Calculated properties

tetragonal ordered Hg0.8Mg0.2Se0.2Te0.8 (I-4, No. 82), under uniaxial strain of +1.5% in the [110] direction, other dimensions fixed / DFT (LDA) / theoretical band gap Eg 0.0 eV
GeSiO4 (Cm), -3% biaxial strain in the (100) plane / DFT-PBE (remark: doubtful) / hole effective mass (harmonic mean over directions) 4.142 m_0
tetragonal Cu3Al (P4/mmm, No. 123), uniaxial strain ε = -1.5% along [001] / EAM (force field) / strain energy 0.622 meV/atom / uniaxial tensile stress (negative in compression) -1.097 GPa
monoclinic ordered Zr0.5Ti2.5N2O3 (Cm, No. 8) / MACE-MPA-0+D3(BJ) (machine-learned potential) / average volume per atom 12 Å^3/atom